HSE06 run on CaHfSb2 (R3m), on the lattice of CaTiSb2 (remark: without LO-TO splitting) finished: top optical phonon = 220 cm⁻¹